First-principles data

r2SCAN+rVV10 run on La/Ta co-substituted HfO2 (monoclinic, P21/c) with cation fractions of 12.5% and 12.5%, respectively, stress-free, one quasi-random Hf24La4Ta4O64 cell finished: effective coordination number of La = 6.6, mean bond length of La = 2.350 Å, effective coordination number of Hf = 6.7, mean bond length of Hf = 2.134 Å, effective coordination number of Ta = 6.4, mean bond length of Ta = 2.043 Å
r2SCAN+rVV10 run on tetragonal (P42/nmc) ZrO2 with La on 12.5% of the cation sites and compensating vacancies on 3.12% of the O sites, clamped to the polar phase's (111) plane at 0% biaxial strain, in its own lowest orientation, one quasi-random Zr28La4O62 cell (remark: the tetragonal cell is distorted, and is tetragonal only on average) finished: effective coordination number of La = 7.6, mean bond length of La = 2.440 Å, effective coordination number of Zr = 6.7, mean bond length of Zr = 2.160 Å, effective coordination number of O = 3.4, mean bond length of O = 2.177 Å
r2SCAN+rVV10 run on ZrO2 in the tetragonal P42/nmc structure with La replacing 6.25% of the cations, charge-balanced by vacancies on 1.56% of the O sites, clamped to the polar phase's (111) plane at +1% biaxial strain, in its own lowest orientation, one quasi-random Zr30La2O63 cell finished: effective coordination number of La = 7.6, mean bond length of La = 2.439 Å, effective coordination number of Zr = 6.4, mean bond length of Zr = 2.150 Å, effective coordination number of O = 3.2, mean bond length of O = 2.160 Å
r2SCAN+rVV10 run on La-doped t-HfO2 (P42/nmc) with 6.25% cation substitution, 1.56% charge-compensating and 1.56% uncompensated O vacancies per O site, stress-free, one quasi-random Hf30La2O62 cell (remark: the tetragonal cell is distorted, and is tetragonal only on average) finished: effective coordination number of La = 7.7, mean bond length of La = 2.438 Å, effective coordination number of Hf = 6.5, mean bond length of Hf = 2.134 Å, effective coordination number of O = 3.4, mean bond length of O = 2.145 Å
r2SCAN+rVV10 run on La,F-codoped polar orthorhombic HfO2 (Pca2₁) with La on 12.5% of cation sites and F on 6.25% of anion sites, stress-free, one quasi-random Hf28La4O60F4 cell finished: effective coordination number of La = 7.1, mean bond length of La = 2.400 Å, effective coordination number of Hf = 6.7, mean bond length of Hf = 2.133 Å, effective coordination number of O = 3.3, mean bond length of O = 2.144 Å
r2SCAN+rVV10 run on polar Pca2₁ HfO2 containing La on 6.25% of cation sites together with compensating O-site vacancies on 1.56% of O sites, (111) film at -2% biaxial strain, one quasi-random Hf30La2O63 cell finished: effective coordination number of La = 6.5, mean bond length of La = 2.375 Å, effective coordination number of Hf = 6.6, mean bond length of Hf = 2.116 Å, effective coordination number of O = 3.3, mean bond length of O = 2.120 Å
r2SCAN+rVV10 run on La/Ta co-substituted Hf0.5Zr0.5O2 (monoclinic, P21/c) with cation fractions of 6.25% and 6.25%, respectively, clamped to the polar phase's (001) plane at 0% biaxial strain, in its own lowest orientation, one quasi-random Hf14Zr14La2Ta2O64 cell finished: effective coordination number of La = 6.6, mean bond length of La = 2.350 Å, effective coordination number of Hf = 6.6, mean bond length of Hf = 2.128 Å, effective coordination number of Zr = 6.7, mean bond length of Zr = 2.142 Å
r2SCAN+rVV10 run on antipolar orthorhombic HfO2 (space group Pbca) in which lanthanum and scandium substitute for 3.12% and 3.12% of the cations, respectively, and 1.56% of the oxygen sites are left empty to compensate, stress-free, one quasi-random Hf30LaScO63 cell finished: effective coordination number of La = 6.3, mean bond length of La = 2.398 Å, effective coordination number of Hf = 6.7, mean bond length of Hf = 2.130 Å, effective coordination number of Sc = 6.7, mean bond length of Sc = 2.165 Å
r2SCAN+rVV10 run on polar orthorhombic (Pca21) ZrO2 with La on 3.12% of the cation sites, Y on 3.12% of the cation sites and compensating vacancies on 1.56% of the O sites, stress-free, one quasi-random Zr30LaYO63 cell finished: effective coordination number of La = 6.4, mean bond length of La = 2.402 Å, effective coordination number of Zr = 6.6, mean bond length of Zr = 2.144 Å, effective coordination number of Y = 6.8, mean bond length of Y = 2.271 Å
r2SCAN+rVV10 run on antipolar orthorhombic HfO2 (space group Pbca) in which lanthanum and cerium substitute for 6.25% and 3.12% of the cations, respectively, and 1.56% of the oxygen sites are left empty to compensate, stress-free, one quasi-random Hf29La2CeO63 cell finished: effective coordination number of La = 6.6, mean bond length of La = 2.388 Å, effective coordination number of Hf = 6.7, mean bond length of Hf = 2.133 Å, effective coordination number of Ce = 6.7, mean bond length of Ce = 2.271 Å
r2SCAN+rVV10 run on P21/c Hf0.5Zr0.5O2 with 12.5% of the cations replaced by La, charge-balanced by O vacancies at 3.12% site concentration, stress-free, one quasi-random Hf14Zr14La4O62 cell finished: effective coordination number of La = 6.6, mean bond length of La = 2.395 Å, effective coordination number of Hf = 6.4, mean bond length of Hf = 2.123 Å, effective coordination number of Zr = 6.5, mean bond length of Zr = 2.140 Å
r2SCAN+rVV10 run on orthorhombic Pca2_1 Hf0.5Zr0.5O2 with La and Sc on 6.25% and 6.25% of the cation sites and compensating V_O on 3.12% of the O sites, stress-free, one quasi-random Hf14Zr14La2Sc2O62 cell (remark: the polar phase is strongly distorted) finished: effective coordination number of La = 7.5, mean bond length of La = 2.435 Å, effective coordination number of Hf = 6.6, mean bond length of Hf = 2.130 Å, effective coordination number of Zr = 6.5, mean bond length of Zr = 2.139 Å
r2SCAN+rVV10 run on monoclinic (P21/c) HfO2 with La on 12.5% of the cation sites and compensating vacancies on 3.12% of the O sites, with the dopants clustered on neighbouring sites, stress-free, Hf28La4O62 cell finished: effective coordination number of La = 6.4, mean bond length of La = 2.392 Å, effective coordination number of Hf = 6.4, mean bond length of Hf = 2.119 Å, effective coordination number of O = 3.2, mean bond length of O = 2.136 Å
r2SCAN+rVV10 run on polar orthorhombic HfO2 (space group Pca2_1) with 12.5% of the cations replaced by La and 6.25% by Mo, stress-free, one quasi-random Hf26La4Mo2O64 cell finished: effective coordination number of La = 6.8, mean bond length of La = 2.380 Å, effective coordination number of Hf = 6.5, mean bond length of Hf = 2.130 Å, effective coordination number of Mo = 4.9, mean bond length of Mo = 1.887 Å
r2SCAN+rVV10 run on ZrO2 in the monoclinic P21/c phase with cation-site fractions of 6.25% La and 6.25% Y and a compensating O-site vacancy fraction of 3.12%, stress-free, one quasi-random Zr28La2Y2O62 cell finished: effective coordination number of La = 7.0, mean bond length of La = 2.421 Å, effective coordination number of Zr = 6.5, mean bond length of Zr = 2.139 Å, effective coordination number of Y = 6.1, mean bond length of Y = 2.249 Å
r2SCAN+rVV10 run on perovskite SrTiO3/LaAlO3 (110) superlattice, 1 and 1 cation planes in turn, stress-free, space group Pmma (remark: not checked against measurements) finished: effective coordination number of La = 11.2, largest displacement of La from its ideal site = 0.03 Å, mean bond length of Al = 1.915 Å, shortest bond of Al = 1.905 Å, effective coordination number of Al = 6, largest displacement of Al from its ideal site = 0.00 Å